ZrCuGe (Pnma), (013) surface
functional: r2SCAN
vacuum work function: 4.10 eV

Al1 Ga1 O8 V2 (No. 8)
functional: PBE, of the electrons alone, at long wavelengths
refractive index n: 2.280
Δn: 0.388

As2Te3 (P21/c)
functional: G0W0 from r2SCAN (with r2SCAN's spin-orbit coupling added)
calculated lowest direct G₀W₀ quasiparticle gap including SOC: 1.62 eV
calculated direct QP gap minus fundamental QP gap (G_0W_0, SOC included): 0.14 eV

S2 Sc1 Y1 (No. 194)
functional: r2SCAN
net magnetic moment μ: 0.00 Bohr magnetons per atom

scandium oxychloride (No. 129)
functional: HSE06
calculated band gap: 5.67 eV

Cu2BeSiSe4 (Pmn21)
functional: r2SCAN
calculated band gap: 1.19 eV

Al4 Ba1 (No. 139)
functional: r2SCAN
α_sol (flat surface): 40 %
negative of the ratio of the real to the imaginary part of the permittivity at 532 nm: 0.09
reflectance at 532 nm: 62 %
light transmittance τv of a layer of thickness 10 nm under daylight illumination: 13 %
polarised reflectance contrast ΔR at 532 nm: 4 points

Cu1 Li1 Pd2 (No. 123)
functional: r2SCAN
volume: 13.1 Å³/atom

rock-salt rubidium bromide
functional: r2SCAN+rVV10, with polar phonons by Feynman's polaron
mp* (large electron polaron): 0.772 m_e

In1 P1 Pd5 (No. 123)
functional: r2SCAN
net magnetic moment μ: 0.00 Bohr magnetons per atom

HgPO3Cl (P21)
functional: r2SCAN+rVV10
volume: 17.0 Å³/atom

B3 Hg1 Li1 O6 (No. 14)
functional: HSE06
ΔEf: -2.10 eV atom⁻¹

Au1 Cs1 K2 O2 (No. 58), temperature: 300
functional: Boltzmann equation in r2SCAN
κl,avg (300 K, phonon BTE, r2SCAN): 0.82 W m-1 K-1

C1 Mg6 Si1 Ta2 (No. 156)
functional: r2SCAN, from the optical spectrum
free-carrier plasma frequency ωp: 3.78 eV

As3 K1 Mg4 (No. 166)
functional: r2SCAN+rVV10
ΔEf: -0.79 eV atom⁻¹

Mg2 N3 Nb1 (No. 2)
functional: r2SCAN
volume: 10.5 Å³/atom